## B20 iron monosilicide
PBEsol results
unit cell dimension a: 4.423 Å
ρ_calc: 6.444 g/cc
average nearest-neighbor distance: 2.269 Å
min. Fe–1NN distance: 2.269 Å
longest center-to-vertex distance in the Fe coordination polyhedron: 2.713 Å
experiment: a = 4.483 Å, density 5.95 g/cm³ (fersilicite)